Computed values

Cu$_{2}$SnSeS$_{2}$ (space group Cc, no. 9)
functional: PET-OMAD-S (machine-learned potential)
G$_{VRH}$: 22.56 GPa
Young's modulus (Voigt–Reuss–Hill average): 61.13 GPa
ν$_{H}$: 0.355
v$_{L}$ (polycrystal): 4.373 km/s
shear sound speed (polycrystalline): 2.075 km/s
elastic Debye temperature θ$_{D}$: 253.8 K